Computed values

Within PET-MAD-S 1.6 (machine-learned potential), Ge₂Sn₄SiC (Amm2) is found to have a B0 of 58 GPa.

BaNi3Ag2 (P6/mmm) was studied in MACE-MPA-0 (machine-learned potential), where its B0 equals 76 GPa.

Within PET-OMAD-S (machine-learned potential), YIn₂Al intermetallic (P4/mmm) is found to have a B0 of 67 GPa.

Within PET-OMAD-S (machine-learned potential), TlLiCu2Br4 (I222) is found to have a B0 of 15 GPa.